Calculated properties

Within r2SCAN, tetragonal Sr2NiFeN2 (space group P42/mnm, #136) is found to have a formation energy of -0.60 eV/atom. monoclinic lithium metaborate (LiBO2) (space group P21/c, #14) was studied in PBE, where its net magnetic moment μ equals 0.00 μB per atom. YbTa4Ge4 (space group P-1) was studied in r2SCAN, where its formation energy equals -0.46 eV/atom. Within HSEsol, tetragonal LuCu2BS4 (space group I-42m, #121) is found to have a volume of 15.7 A^3/atom. hexagonal Ti3B2S2 (space group P-6m2, #187) was studied in PBE, where its rigidity modulus equals 151 GPa and its E equals 354 GPa. Within r2SCAN, C15 HfW2 is found to have a mass per unit volume of 16.61 g/cc, an energy above the lowest-energy combination of other phases of -166 meV atom⁻¹, an E_coh of 7.60 eV/atom and a total DOS at the Fermi energy of 0.36 per eV per atom. In the lab, HfW2 (Fd-3m) shows a density of 16.8 g/cm³ (approximate). orthorhombic LiZnSbO4 (space group Imma, #74) was studied in HSE06, where its computed smallest direct band-gap energy Eg,dir equals 3.43 eV. Within r2SCAN+rVV10, monoclinic Se18Br2 (space group C2, #5) is found to have a net magnetic moment μ of 0.00 μB per atom.